First-principles data

Within HSE06 hybrid DFT, Pb6CdSnSe8 (P2/m) (-1% uniaxial strain along [100]) is found to have a calculated Eg (direct) of 0.472 eV, an E_strain of 0.522 meV per atom and a uniaxial stress (+ tensile, − compressive) of -0.561 GPa.
ZrWCoSi2 (I-4m2) (+3% biaxial strain parallel to (001)) was studied in PBEsol+DMFT, where its maximum long-time d-shell magnetic moment in the paramagnetic phase equals 0.451 Bohr magnetons, its largest instantaneous d-electron local moment equals 1.471 Bohr magnetons and its ratio of the quasiparticle effective mass to the band mass equals 1.350.